Compound, System, Functional, Remark, Bader charge of N (ground state) [e], "Bader charge of N (with the core hole, counting its charge) [e]", Adsorbate's gain of Bader electrons with the core hole (which overstates the charge transfer)
Ir(111)-(2×2) with 0.25 ML of O in fcc sites, "N atom (bonded to O and Co, and to Ir of the surface) of intact adsorbed Co(CO)3(NO), coverage 0.98 per nm²", r²SCAN on r²SCAN+rVV10 geometries, "partly dissociated, with a bond stretched by over 18%; at best metastable, as a reacted form is lower", 0.07, -0.39, 1.08